| Compound | Case | Method | Remark | ΔEB(In 1s, initial state) with respect to the pristine-film In average [eV] | Defect-induced initial-state shift in the In 1s binding energy of the same atom [eV] |
|---|---|---|---|---|---|
| amorphous InGaZnO₄ quenched at 270 K/ps | In atom (bonded to 6 O; 3.09 Å from the defect) at interstitial H (charge -1; as H on metal; nearest metals Ga at 1.6 Å, Zn at 2.3 Å, Zn at 2.5 Å, In at 3.1 Å and Ga at 3.1 Å) | r2SCAN | not checked against measurements; a learned potential made the glass; usually not the lowest form at this charge; without the cell's charged background, about 0.2 eV higher per unit of positive charge; with the core hole its sign may differ | -0.42 | -0.06 |